Computed values

With DFT (LDA), we obtain for the monoclinic YHOS (010) surface (P21/m, No. 11) (thickness t = 5.8 Å) a conduction band minimum below the vacuum level of 2.51 eV.
With DFT-PBEsol, we obtain for the (101) surface of Au2ZnAt4 (I-42m) (17.1 Å film) a conduction band minimum below the vacuum level of 4.33 eV.
Calculations on a (100) film of SrInAlTe4 (about 12 Å thick (on the ordered crystal's own axes), with S for the outermost Te) with optB88-vdW yield a conduction band minimum below the vacuum level of 4.36 eV.
Calculations on the (100) surface of BeHgS2 (Pna21) (9.6 Å film) with HSE12s yield a conduction band minimum below the vacuum level of 3.85 eV.
Calculations on the tetragonal Cu2ZnI4 (101) surface (I-42m, No. 121) (thickness t = 21.3 Å) with DFT-r2SCAN yield a conduction band minimum below the vacuum level of 3.09 eV.
Calculations on the (11-20) surface of CsPbTlBr6 (P312) (7.5 Å film) with DFT-PBEsol yield a conduction band minimum below the vacuum level of 4.82 eV.
With DFT-r2SCAN, we obtain for the orthorhombic ordered Mg0.5Hg0.5S (110) surface (Pmc21, No. 26) (thickness t = 10.6 Å) a conduction band minimum below the vacuum level of 4.26 eV.
Calculations on the rhombohedral MgLa2SnO6 (11-20) surface (R-3, No. 148) (thickness t = 11.4 Å) with DFT-PBEsol yield a conduction band minimum below the vacuum level of 3.28 eV.
With DFT-PBEsol, we obtain for the scheelite-type LiBiF4 (101) surface (thickness t = 9.6 Å) a conduction band minimum below the vacuum level of 1.98 eV.
Calculations on the tetragonal Ga3Al2N2P3 (100) surface (I-4m2, No. 119) (thickness t = 5.4 Å) with DFT-r2SCAN yield a conduction band minimum below the vacuum level of 4.72 eV.
Calculations on a nanosheet of ordered GaTe0.5S0.5 with DFT-PBEsol yield a conduction band minimum below the vacuum level of 4.18 eV.
With DFT-HSE06, we obtain for the (001) surface of GaAl4N5 (Immm) (21.7 Å film) a conduction band minimum below the vacuum level of 2.87 eV.
With OFR2, we obtain for the orthorhombic Sr2PdO4 (010) surface (Pbam, No. 55) (thickness t = 9.8 Å) a conduction band minimum below the vacuum level of 2.75 eV.
With rVV10, we obtain for a nanosheet of orthorhombic ordered InSe0.5S0.5 (Pmn21, No. 31) (2 monolayers) a conduction band minimum below the vacuum level of 5.06 eV.
Calculations on a sheet of ScSeCl (Pmmn) (3 layers) with EV93 yield a conduction band minimum below the vacuum level of 4.17 eV.
With HISS, we obtain for the thortveitite-type Ca2As2O7 (110) surface (thickness t = 5.5 Å) (remark: doubtful: the cells may differ in a second way, such as a distortion that only some of them made, so their differences needn't come from the stated change) a conduction band minimum below the vacuum level of 2.17 eV.